{"compound": "clean (100) surface of TiN", "system": "Mo(CO)6 adsorbed on a full inhibitor layer of butyltrihydroxysilane (bound by Si(nBu)(OH)3 → SiC4H11O3* + ½ H2; 5.6 per nm²), 1.78 nm² supercell", "method": "rev-vdW-DF2//r2SCAN+rVV10", "remark": "not checked against measurements", "molecular adsorption energy (negative if bound) [eV]": -0.26}